{"formula": "MnFe4Al3", "sg": "P4/mmm", "case": "(110) surface, 6.0 Å film", "xc": "GGA-PBEsol", "calculated bandgap [eV]": 0.00}
{"formula": "K₃Sb₂", "sg": "C2/c, #15", "case": "(110) surface plane, 6.4 Å film", "xc": "HSE06 hybrid DFT", "calculated bandgap [eV]": 0.50}